Simulation summary

We ran r2SCAN+rVV10 on Au1 I1 K2 [P2_1/m] and found that its energy separation ΔE to the next valence band is 1.72 eV. We ran DFT-r2SCAN on B1 Mg1 O4 Sc1 [Pmc2_1] and found that its energy separation ΔE to the next valence band is 0.00 eV. When Co2 Hg1 S4 [Fd-3m] is calculated with DFT-r2SCAN, the energy separation ΔE to the next valence band is 0.00 eV. When Br1 Cl1 H1 Sc1 [P-6m2] is calculated with r2SCAN+rVV10, the energy separation ΔE to the next valence band is 0.52 eV. We ran r2SCAN+rVV10 on C13H15N3O8 [P-1] and found that its energy separation ΔE to the next valence band is 0.00 eV. When C12H10Br2CdN4S2 [C2/c] is calculated with r2SCAN+rVV10, the energy separation ΔE to the next valence band is 0.09 eV. When H1 Ta1 Te2 [R3m] is calculated with r2SCAN+rVV10, the energy separation ΔE to the next valence band is 0.00 eV. When H8 N4 Te1 Zn1 [P2_1] is calculated with r2SCAN+rVV10, the energy separation ΔE to the next valence band is 0.00 eV.